First-principles data

## Ar(110) [Fm3̄m] on HfO₂(011) [Pbca], coincidence cell 2
r²SCAN+rVV10 results
separation work: 0.190 J m-2
closest atomic contact across the interface: 2.97 angstrom
interface dipole potential step ΔV: -0.599 eV

## Ge(100) [Fd3̄m] deposited on ZnGa₂O₄(100) [Fd3̄m]
r²SCAN+rVV10 with HSE06 band edges results
valence band discontinuity ΔEv (positive if higher in Ge): 3.62 eV
conduction band discontinuity ΔEc (positive if higher in Ge): -0.125 eV

## TiAlN₂(001) [P4/mmm] [rock salt (100)]/Li₃NbO₄(100) [I4̄3m]
r²SCAN+rVV10 with HSE06 band edges results
remark: this method failed a lab check: a barrier's change between two metals on one substrate
Ec − EF at the interface: 0.561 eV
EF − Ev at the interface: 4.92 eV

## SrMg5Sn2 [Immm], (121) surface
r2SCAN meta-GGA results
WF: 3.73 eV

## ZrCuSiP [P4/nmm]
r2SCAN meta-GGA results
volume: 15.2 Å³/atom

## P3221 SiO2(10-10) on R-3m NaHF2(11-20), fit 3
r²SCAN+rVV10 with HSE06 band edges results
valence band discontinuity ΔEv (positive if higher in SiO₂): 0.908 eV
conduction band discontinuity ΔEc (positive if higher in SiO₂): -0.640 eV

## MgH₂(100) [P4₂/mnm] deposited on Si(100) [Fd3̄m], coincidence cell 3
r²SCAN+rVV10 with HSE06 band edges results
valence band discontinuity ΔEv (positive if higher in MgH₂): -2.57 eV
conduction band discontinuity ΔEc (positive if higher in MgH₂): 1.20 eV

## Nb₂AlC(101̄0) [P6₃/mmc] on YNiBi(110) [F4̄3m]
r²SCAN+rVV10 results
remark: this method failed a lab check: work of separation
separation work: 1.84 J m-2

## Mo₂B(101) [I4/mcm]/Bi₂Se₃O₁₀(100) [C2/c]
r²SCAN+rVV10 with HSE06 band edges results
remark: this method failed a lab check: a barrier's change between two metals on one substrate
Ec − EF at the interface: 1.57 eV
EF − Ev at the interface: 3.13 eV

## Mg₃WO₆ [P2₁/c]
r2SCAN meta-GGA results
elastic shear modulus: 89 GPa
E: 225 GPa

## bilayer of HfTeS
r²SCAN+rVV10 results
remark: this method failed a lab check: work of separation
interfacial work of separation: 0.278 J m-2

## HfN(100) [Fm3̄m] on Ag₂BaS₂(0001) [P3̄m1]
r²SCAN+rVV10 results
closest atomic contact across the interface: 2.56 angstrom
interface dipole potential step ΔV: -1.04 eV

## P63/mmc AlTi4N3(0001) on I4/mmm La2O2Te(101)
r²SCAN+rVV10 results
closest atomic contact across the interface: 2.06 angstrom
interface dipole potential step ΔV: 3.85 eV

## KLaTe₂(101̄4) [R3̄m] deposited on BP(110) [F4̄3m]
r²SCAN+rVV10 with HSE06 band edges results
valence band discontinuity ΔEv (positive if higher in KLaTe₂): -0.0129 eV
conduction band discontinuity ΔEc (positive if higher in KLaTe₂): -0.00409 eV

## P₀.₉Al₀.₁O₂.₄ deposited on GaN
r²SCAN with hybrid band edges results
remark: a learned potential made the glass; this method failed a lab check: barrier for electrons
conduction-edge offset (P₀.₉Al₀.₁O₂.₄ relative to GaN): 5.17 eV

## Au(111) on BaSO4(001) (baryte structure)
r²SCAN+rVV10 results
remark: this method failed a lab check: a work of adhesion's change between two substrates
ideal work of separation (W_sep): 0.420 J m-2
work of adhesion (capped at twice the metal surface energy): 0.425 J m-2
contact angle θ: 131 deg

## CuAl₂(110) [I4/mcm] on YB₆(110) [Pm3̄m], coincidence cell 3
r²SCAN+rVV10 results
separation work: 2.24 J m-2
closest atomic contact across the interface: 2.15 angstrom
contact potential difference (CPD): -1.20 eV

## P42/mnm IrO2(101) on Pm-3m CsAu(110)
r²SCAN+rVV10 results
remark: this method failed a lab check: work of separation
separation work: 0.977 J m-2

## Pt/AlP(110) metal-semiconductor junction
r²SCAN with HSE06 band edges results
remark: this method failed a lab check: a barrier's change between two contacts on one III–V crystal; this method failed a lab check: a barrier's change between two nitrides or other such compounds on Si or Ge
Ec − EF at the interface: 0.927 eV
EF − Ev at the interface: 1.33 eV

## AlInP₂(100) [P4̄m2] [zincblende (110)] on MgO(100) [Fm3̄m], coincidence cell 2
r²SCAN+rVV10 results
separation work: 0.459 J m-2
closest atomic contact across the interface: 1.87 angstrom
interface dipole potential step ΔV: 1.41 eV

## P-3m1 Co2AlSi2(0001) on I4/mcm Mo5Ge3(110)
r²SCAN+rVV10 results
separation work: 3.28 J m-2
closest atomic contact across the interface: 2.29 angstrom
contact potential difference (CPD): 0.499 eV

## NbAu₂(101̄0) [P6/mmm] on LaAlO₃(110) [Pm3̄m], coincidence cell 2
r²SCAN+rVV10 results
closest atomic contact across the interface: 2.09 angstrom
interface dipole potential step ΔV: 0.891 eV

## BaHfN₂(001) [P4/nmm] deposited on GaAs(100) [F4̄3m]
r²SCAN+rVV10 with HSE06 band edges results
valence band discontinuity ΔEv (positive if higher in BaHfN₂): -0.720 eV
conduction band discontinuity ΔEc (positive if higher in BaHfN₂): 0.116 eV

## Ni₃P(110) [I4̄]/FeSi(110) [P2₁3]
r²SCAN+rVV10 with HSE06 band edges results
remark: this method failed a lab check: a barrier's change between two metals on one substrate
Ec − EF at the interface: 0.794 eV
EF − Ev at the interface: 0.662 eV

## ScVO₄(101) [I4₁/amd] deposited on GaSe(0001) [P6₃/mmc]
r²SCAN+rVV10 with HSE06 band edges results
valence band discontinuity ΔEv (positive if higher in ScVO₄): -2.11 eV
conduction band discontinuity ΔEc (positive if higher in ScVO₄): 0.236 eV

## InP(110) [F4̄3m] on LaAlO₃(112̄0) [R3̄c]
r²SCAN+rVV10 results
separation work: 0.901 J m-2
closest atomic contact across the interface: 2.15 angstrom
interface dipole potential step ΔV: 0.684 eV

## P63/mmc PtSn(10-11) on Fm-3m Cu(111), fit 4
r²SCAN+rVV10 results
separation work: 2.51 J m-2
closest atomic contact across the interface: 2.36 angstrom
contact potential difference (CPD): -0.0878 eV

## RbErO₂(0001) [R3̄m] deposited on BN(0001) [P6₃/mmc]
r²SCAN+rVV10 with HSE06 band edges results
remark: 4f levels left out
valence band discontinuity ΔEv (positive if higher in RbErO₂): 4.50 eV
conduction band discontinuity ΔEc (positive if higher in RbErO₂): 4.07 eV

## Bi₂Sn₂O₇(110) [Fd3̄m] on MnS(100) [Fm3̄m]
r²SCAN+rVV10 results
separation work: 0.859 J m-2
closest atomic contact across the interface: 2.05 angstrom
interface dipole potential step ΔV: 0.0234 eV

## CuAl₂(110) [I4/mcm] on MgF₂(101) [P4₂/mnm], coincidence cell 2
r²SCAN+rVV10 results
remark: this method failed a lab check: work of separation
separation work: 0.513 J m-2

## TaN(112̄0) [P6̄m2] on Nb₅N₆(0001) [P6₃/mcm]
r²SCAN+rVV10 results
separation work: 3.12 J m-2
closest atomic contact across the interface: 2.10 angstrom
contact potential difference (CPD): 0.942 eV

## P63/mmc LaSeF(10-14) on Pm-3m BaSnO3(100), fit 2
r²SCAN+rVV10 with HSE06 band edges results
valence band discontinuity ΔEv (positive if higher in LaSeF): 2.26 eV
conduction band discontinuity ΔEc (positive if higher in LaSeF): 2.13 eV